DFT results

| formula | symmetry | system | method | remark | result |
|---|---|---|---|---|---|
| Nb-Mo compound NbMo3 | No. 225 | (110) facet, d_slab = 8.9 Å | HSE | - | vacuum work function 4.55 eV |
| Fr2HgF2Cl2 | No. 139 | - | r²SCAN | - | m_e* 0.53 m_e |
| Fe3Si | Fm-3m | Co substituting for Si, 1 in 8 | optPBE-vdW | doubtful: it includes the strain energy of another functional's geometry | substitution energy E_sub 1.36 eV |
| HfZrAg | P4/nmm | (100) surface, 7.7 Å film | r2SCAN+rVV10+SOC | - | vacuum work function 3.51 eV |
| ZrMoN2 | Pnma | C substituting for N (next to 3 Mo and 3 Zr), 1 in 16 | TM | doubtful: it includes the strain energy of another functional's geometry | substitution energy E_sub 1.03 eV |
| AlSeO4F | P-1 | neutral F vacancy, 28-atom cell | LDA | - | M_tot per cell 1 Bohr magnetons |
| Ca3MgSO3 | No. 38 | - | GGA-PBEsol | - | orientationally averaged effective hole mass (harmonic average) 0.704 m_e; highest zone-center phonon frequency of the computed cell 437.8 cm⁻¹ |
| MgC2 (magnesium acetylide) | No. 136 | Ru-on-Mg substitution, 12.5% Ru-doped | PBEsol+DMFT | - | largest screened d-shell local moment in the paramagnetic phase 0.036 Bohr magnetons; highest instantaneous on-site magnetic moment of the d electrons 1.315 Bohr magnetons |